Calculated properties

We ran HSE on hydrogen at an interstitial site next to substitutional oxygen on the nitrogen site (H$_{i}$–O$_{N}$) in AlN (aluminum nitride) (charge +1, spin 1/2, about Cs symmetry, nucleus: H with 3 Al at 1.96 to 2.02 Å and 3 N at 2.08 to 2.14 Å, part of the defect and with the most spin) (remark: this charge is never the stable one) and found that its ¹H principal hyperfine coupling constant (smallest in magnitude) is 1106 MHz, its ¹H principal hyperfine coupling constant (intermediate in magnitude) is 1108 MHz and its ¹H A-tensor principal component of greatest magnitude is 1115 MHz.

When bond cleavage in gaseous B(GeH$_3$)Cl$_2$⁻ yielding B(GeH$_3$)Cl⁻ and a neutral Cl atom is calculated with ωB97M-V//ωB97X-D3(BJ) (remark: not checked against measurements; a ground state's spin is unsure), the D(0 K) is 4.72 eV.

When an isolated neutral Ar–Fe atom pair (lowest state found, impact parameter b = 0, vs. E$_{cm}$) is calculated with scalar-relativistic MP2 (remark: not checked against measurements; less sure, as one determinant describes the pair poorly), the r$_{min}$ at 1 eV is 2.271 angstrom and the r$_{min}$ at 10 eV is 1.466 angstrom.

We ran r²SCAN+rVV10 on Cu 6-mer on clean Si(100) reconstructed p(2×2) with buckled dimers (most favorable stacked or standing-up configuration) (remark: an atom lies within the surface) and found that its shortest Cu-Cu distance in the cluster is 2.44 angstrom, its shortest interatomic distance to Si in the surface is 2.31 angstrom, its Bader net charge on the supported cluster (positive = electron-deficient) is -0.35 e, its Hirshfeld-partitioned net spin moment on the supported cluster is 0.0 μB and its E$_{adh}$ (vs. isolated cluster at its as-adsorbed geometry, positive if bound) is 12.99 eV.